1. amorphous Ga2O3, Ga atom (bonded to 4 O; to 5 O without the defect; 2.17 Å from the defect) at an O vacancy holding one H (charge +1; as H on metal; the missing O was bonded to 3 Ga; nearest metals Ga at 1.9 Å, Ga at 2.2 Å, Ga at 2.3 Å, Ga at 3.3 Å and Ga at 3.7 Å): r2SCAN (remark: not checked against measurements; a learned potential made the glass; without the cell's charged background, about 0.2 eV higher per unit of positive charge; with the core hole its sign may differ) initial-state Ga 1s core-level shift (CLS) from the mean Ga binding energy in the defect-free film 0.92 eV, initial-state Ga 1s core-level shift (CLS) from the same atom's binding energy in the pristine structure 0.39 eV
2. am-InGaZnO4, Ga atom (bonded to 5 O; 3.91 Å from the defect) at an O vacancy holding one H (charge +1; as H on metal; the missing O was bonded to 3 In and 1 Zn; nearest metals Zn at 1.8 Å, In at 2.2 Å, In at 2.3 Å, In at 2.5 Å and Zn at 3.0 Å): r2SCAN (remark: not checked against measurements; a learned potential made the glass; without the cell's charged background, about 0.2 eV higher per unit of positive charge; with the core hole its sign may differ) initial-state Ga 1s core-level shift (CLS) from the mean Ga binding energy in the defect-free film 0.26 eV, initial-state Ga 1s core-level shift (CLS) from the same atom's binding energy in the pristine structure 0.20 eV
3. In-Ga-Zn oxide (amorphous, 2:2:1 metal atomic ratio), Ga atom (bonded to 4 O; 3.74 Å from the defect) at interstitial H (charge -1; as a hydroxyl; nearest metals In at 2.5 Å, Zn at 2.5 Å, In at 2.9 Å, Zn at 3.0 Å and In at 3.2 Å): r2SCAN (remark: not checked against measurements; a learned potential made the glass; metals trap two of the electrons, and in HSE06 such forms are almost never as stable as charge +1; includes a lasting rearrangement of the glass; without the cell's charged background, about 0.2 eV higher per unit of positive charge; with the core hole its sign may differ) initial-state Ga 1s core-level shift (CLS) from the mean Ga binding energy in the defect-free film -0.21 eV, initial-state Ga 1s core-level shift (CLS) from the same atom's binding energy in the pristine structure -0.29 eV
4. In-Ga-Zn oxide (amorphous, 1:3:2 metal atomic ratio), Ga atom (bonded to 4 O; 2.38 Å from the defect) at interstitial H (charge +1; as a hydroxyl; nearest metals Zn at 2.2 Å, Zn at 2.4 Å, Ga at 2.4 Å, Zn at 2.5 Å and Zn at 2.5 Å): r2SCAN (remark: not checked against measurements; a learned potential made the glass; without the cell's charged background, about 0.2 eV higher per unit of positive charge; with the core hole its sign may differ) initial-state Ga 1s core-level shift (CLS) from the mean Ga binding energy in the defect-free film -0.07 eV, initial-state Ga 1s core-level shift (CLS) from the same atom's binding energy in the pristine structure -0.10 eV
5. amorphous Ga-Zn-O with Ga:Zn = 1:2, Ga atom (with a share of the trapped electrons; neighbours O at 1.92, 1.92 and 1.97 Å; nearest metal Zn at 2.57 Å; 1.65 Å from the defect) at an O vacancy (charge 0; the missing O was bonded to 1 Ga and 3 Zn; nearest metals Zn at 1.5 Å, Ga at 1.7 Å, Zn at 2.0 Å, Zn at 3.1 Å and Zn at 3.2 Å): r2SCAN (remark: not checked against measurements; a learned potential made the glass; with the core hole its sign may differ) initial-state Ga 1s core-level shift (CLS) from the mean Ga binding energy in the defect-free film 0.04 eV, initial-state Ga 1s core-level shift (CLS) from the same atom's binding energy in the pristine structure -0.11 eV
6. amorphous Ga-Zn-O with Ga:Zn = 5:1, Ga atom (bonded to 5 O; 3.42 Å from the defect) at an O vacancy holding one H (charge -1; as H on metal; the missing O was bonded to 3 Ga; nearest metals Ga at 1.5 Å, Ga at 1.7 Å, Ga at 2.1 Å, Ga at 3.2 Å and Ga at 3.4 Å): r2SCAN (remark: not checked against measurements; a learned potential made the glass; metals trap two of the electrons, and in HSE06 such forms are almost never as stable as charge +1; without the cell's charged background, about 0.2 eV higher per unit of positive charge; with the core hole its sign may differ) initial-state Ga 1s core-level shift (CLS) from the mean Ga binding energy in the defect-free film -0.18 eV, initial-state Ga 1s core-level shift (CLS) from the same atom's binding energy in the pristine structure -0.03 eV
7. In-Ga-Zn oxide (amorphous, 4:2:3 metal atomic ratio), Ga atom (bonded to 5 O; 2.77 Å from the defect) at interstitial H (charge +1; as a hydroxyl; nearest metals Zn at 2.5 Å, Zn at 2.5 Å, In at 2.5 Å, Ga at 2.8 Å and Ga at 2.8 Å): r2SCAN (remark: not checked against measurements; a learned potential made the glass; without the cell's charged background, about 0.2 eV higher per unit of positive charge; with the core hole its sign may differ) initial-state Ga 1s core-level shift (CLS) from the mean Ga binding energy in the defect-free film -0.03 eV, initial-state Ga 1s core-level shift (CLS) from the same atom's binding energy in the pristine structure 0.09 eV
8. amorphous In-Ga-Zn oxide (In:Ga:Zn = 1:1:2), Ga atom (bonded to 4 O; 3.53 Å from the defect) at an O vacancy holding two H (charge 0; as two H on metals; the missing O was bonded to 1 In, 1 Ga and 2 Zn; nearest metals In at 1.9 Å, Zn at 2.4 Å, Zn at 2.4 Å, Ga at 2.7 Å and Zn at 3.4 Å): r2SCAN (remark: not checked against measurements; a learned potential made the glass; includes a lasting rearrangement of the glass; with the core hole its sign may differ) initial-state Ga 1s core-level shift (CLS) from the mean Ga binding energy in the defect-free film 0.62 eV, initial-state Ga 1s core-level shift (CLS) from the same atom's binding energy in the pristine structure 0.04 eV
9. In-Ga-Zn oxide (amorphous, 2:1:3 metal atomic ratio), Ga atom (bonded to 5 O; 2.66 Å from the defect) at an O vacancy holding one H (charge -1; as H on metal; the missing O was bonded to 1 In, 2 Ga and 1 Zn; nearest metals Ga at 1.3 Å, In at 1.7 Å, Zn at 2.7 Å, Ga at 3.1 Å and Zn at 3.3 Å): r2SCAN (remark: not checked against measurements; a learned potential made the glass; metals trap two of the electrons, and in HSE06 such forms are almost never as stable as charge +1; without the cell's charged background, about 0.2 eV higher per unit of positive charge; with the core hole its sign may differ) initial-state Ga 1s core-level shift (CLS) from the mean Ga binding energy in the defect-free film -0.30 eV, initial-state Ga 1s core-level shift (CLS) from the same atom's binding energy in the pristine structure -0.21 eV
10. In-Ga-Zn oxide (amorphous, 2:3:1 metal atomic ratio), Ga atom (bonded to 5 O; 2.56 Å from the defect) at interstitial H (charge -1; as H on metal; nearest metals Zn at 1.6 Å, Ga at 2.6 Å, Ga at 2.7 Å, Ga at 3.1 Å and Ga at 3.1 Å): r2SCAN (remark: not checked against measurements; a learned potential made the glass; usually not the lowest form at this charge; without the cell's charged background, about 0.2 eV higher per unit of positive charge; with the core hole its sign may differ) initial-state Ga 1s core-level shift (CLS) from the mean Ga binding energy in the defect-free film -0.05 eV, initial-state Ga 1s core-level shift (CLS) from the same atom's binding energy in the pristine structure -0.16 eV
11. amorphous In-Ga-Zn oxide (In:Ga:Zn = 4:1:1), Ga atom (bonded to 5 O; 3.42 Å from the defect) at an O vacancy (charge 0; the missing O was bonded to 3 In and 1 Zn; nearest metals In at 1.7 Å, In at 2.1 Å, Zn at 2.3 Å, In at 2.4 Å and Zn at 3.3 Å): r2SCAN (remark: not checked against measurements; a learned potential made the glass; it may ionize in a larger cell; with the core hole its sign may differ) initial-state Ga 1s core-level shift (CLS) from the mean Ga binding energy in the defect-free film 0.06 eV, initial-state Ga 1s core-level shift (CLS) from the same atom's binding energy in the pristine structure 0.08 eV
12. amorphous In-Ga-O with In:Ga = 1:2, Ga atom (bonded to 5 O; 3.71 Å from the defect) at an O vacancy (charge 0; the missing O was bonded to 2 In and 1 Ga; nearest metals Ga at 1.6 Å, In at 1.9 Å, In at 2.4 Å, Ga at 3.0 Å and Ga at 3.4 Å): r2SCAN (remark: not checked against measurements; a learned potential made the glass; with the core hole its sign may differ) initial-state Ga 1s core-level shift (CLS) from the mean Ga binding energy in the defect-free film -0.03 eV, initial-state Ga 1s core-level shift (CLS) from the same atom's binding energy in the pristine structure -0.04 eV
13. amorphous In-Ga-Zn oxide (In:Ga:Zn = 2:1:1), Ga atom (bonded to 4 O; 2.43 Å from the defect) at interstitial H (charge +1; as a hydroxyl; nearest metals Zn at 2.3 Å, Ga at 2.4 Å, Zn at 2.9 Å, Zn at 3.0 Å and In at 3.0 Å): r2SCAN (remark: not checked against measurements; a learned potential made the glass; the structure isn't a minimum in HSE06; without the cell's charged background, about 0.2 eV higher per unit of positive charge; with the core hole its sign may differ) initial-state Ga 1s core-level shift (CLS) from the mean Ga binding energy in the defect-free film -0.14 eV, initial-state Ga 1s core-level shift (CLS) from the same atom's binding energy in the pristine structure 0.06 eV
14. amorphous In-Ga-O with In:Ga = 1:5, Ga atom (neighbours O at 1.89, 1.92, 2.01 and 2.08 Å; H at 1.53 Å; nearest metal Ga at 2.77 Å; 1.53 Å from the defect) at an O vacancy holding two H (charge 0; as two H on metals; the missing O was bonded to 3 Ga; nearest metals Ga at 2.0 Å, Ga at 2.0 Å, Ga at 2.5 Å, Ga at 3.2 Å and Ga at 3.6 Å): r2SCAN (remark: not checked against measurements; a learned potential made the glass; with the core hole its sign may differ) initial-state Ga 1s core-level shift (CLS) from the mean Ga binding energy in the defect-free film -0.51 eV, initial-state Ga 1s core-level shift (CLS) from the same atom's binding energy in the pristine structure -0.44 eV
15. In-Ga-Zn oxide (amorphous, 1:1:4 metal atomic ratio), Ga atom (neighbours O at 1.83, 1.86, 1.87 and 1.88 Å; nearest metal In at 2.96 Å), defect-free quenched configuration #4: r2SCAN (remark: not checked against measurements; a learned potential made the glass) initial-state Ga 1s core-level shift (CLS) from the mean Ga binding energy in the defect-free film -0.23 eV
16. In-Ga-Zn oxide (amorphous, 1:4:1 metal atomic ratio), Ga atom (bonded to 4 O and 1 H; to 4 O without the defect; 1.55 Å from the defect) at an O vacancy holding two H (charge +2; as one H on metal and a hydroxyl; the missing O was bonded to 1 In and 2 Ga; nearest metals Ga at 1.6 Å, Ga at 2.0 Å, In at 2.6 Å, Ga at 3.2 Å and Ga at 3.3 Å): r2SCAN (remark: not checked against measurements; a learned potential made the glass; without the cell's charged background, about 0.2 eV higher per unit of positive charge; with the core hole its sign may differ) initial-state Ga 1s core-level shift (CLS) from the mean Ga binding energy in the defect-free film 0.55 eV, initial-state Ga 1s core-level shift (CLS) from the same atom's binding energy in the pristine structure 0.35 eV
17. amorphous In-Ga oxide (In:Ga = 2:1), Ga atom (neighbours O at 1.82, 1.83, 1.86 and 1.90 Å; nearest metal Ga at 3.12 Å), defect-free, quenched sample 1: r2SCAN (remark: not checked against measurements; a learned potential made the glass) initial-state Ga 1s core-level shift (CLS) from the mean Ga binding energy in the defect-free film 0.24 eV
18. amorphous In-Ga-O with In:Ga = 1:1, Ga atom (bonded to 4 O; 3.77 Å from the defect) at interstitial H (charge -1; as a hydroxyl; nearest metals Ga at 2.3 Å, In at 2.5 Å, In at 2.8 Å, In at 3.1 Å and In at 3.4 Å): r2SCAN (remark: not checked against measurements; a learned potential made the glass; metals trap two of the electrons, and in HSE06 such forms are almost never as stable as charge +1; includes a lasting rearrangement of the glass; without the cell's charged background, about 0.2 eV higher per unit of positive charge; with the core hole its sign may differ) initial-state Ga 1s core-level shift (CLS) from the mean Ga binding energy in the defect-free film 0.08 eV, initial-state Ga 1s core-level shift (CLS) from the same atom's binding energy in the pristine structure -0.17 eV
19. In-Ga-Zn oxide (amorphous, 1:2:1 metal atomic ratio), Ga atom (bonded to 4 O; 4.00 Å from the defect) at an O vacancy holding two H (charge +2; as one H on metal and a hydroxyl; the missing O was bonded to 1 Ga and 3 Zn; nearest metals Zn at 1.8 Å, Zn at 1.9 Å, Zn at 2.1 Å, Ga at 2.4 Å and In at 3.4 Å): r2SCAN (remark: not checked against measurements; a learned potential made the glass; without the cell's charged background, about 0.2 eV higher per unit of positive charge; with the core hole its sign may differ) initial-state Ga 1s core-level shift (CLS) from the mean Ga binding energy in the defect-free film 0.15 eV, initial-state Ga 1s core-level shift (CLS) from the same atom's binding energy in the pristine structure -0.02 eV
20. In-Ga-Zn oxide (amorphous, 5:1:6 metal atomic ratio), Ga atom (bonded to 4 O; 3.98 Å from the defect) at interstitial H (charge -1; as a hydroxyl; nearest metals Zn at 2.4 Å, In at 2.6 Å, In at 2.8 Å, In at 2.9 Å and In at 3.1 Å): r2SCAN (remark: not checked against measurements; a learned potential made the glass; metals trap two of the electrons, and in HSE06 such forms are almost never as stable as charge +1; includes a lasting rearrangement of the glass; without the cell's charged background, about 0.2 eV higher per unit of positive charge; with the core hole its sign may differ) initial-state Ga 1s core-level shift (CLS) from the mean Ga binding energy in the defect-free film -0.04 eV, initial-state Ga 1s core-level shift (CLS) from the same atom's binding energy in the pristine structure -0.04 eV
21. In-Ga-Zn oxide (amorphous, 3:1:1 metal atomic ratio), Ga atom (bonded to 4 O; 3.86 Å from the defect) at an O vacancy (charge +2; the missing O was bonded to 2 In and 1 Ga; nearest metals Ga at 1.9 Å, In at 2.2 Å, In at 2.2 Å, In at 3.4 Å and In at 3.8 Å): r2SCAN (remark: not checked against measurements; a learned potential made the glass; includes a lasting rearrangement of the glass; without the cell's charged background, about 0.2 eV higher per unit of positive charge; with the core hole its sign may differ) initial-state Ga 1s core-level shift (CLS) from the mean Ga binding energy in the defect-free film 0.09 eV, initial-state Ga 1s core-level shift (CLS) from the same atom's binding energy in the pristine structure 0.18 eV
22. In-Ga-Zn oxide (amorphous, 1:3:6 metal atomic ratio), Ga atom (bonded to 4 O; 3.70 Å from the defect) at an O vacancy holding two H (charge 0; as two H on metals; the missing O was bonded to 1 Ga and 3 Zn; nearest metals Ga at 1.9 Å, Zn at 2.0 Å, Zn at 2.0 Å, Zn at 2.3 Å and Ga at 3.4 Å): r2SCAN (remark: not checked against measurements; a learned potential made the glass; with the core hole its sign may differ) initial-state Ga 1s core-level shift (CLS) from the mean Ga binding energy in the defect-free film -0.09 eV, initial-state Ga 1s core-level shift (CLS) from the same atom's binding energy in the pristine structure 0.07 eV